Computed values

| Crystal | Case | Method | Remark | Result |
|---|---|---|---|---|
| CH3CH2CH2* → CH3CH2CH* + H* on Ru(10-15) | - | RPBE//rev-vdW-DF2 | not checked against measurements | energy of reaction with all species adsorbed separately -0.18 eV |
| Mo(110) (clean surface) | reaction benzotriazole → C6H5N3* (with its ring open), 1.12 nm² cell | r2SCAN+rVV10 | not checked against measurements | reaction energy to the adsorbed products, relative to the separated reactants -4.96 eV |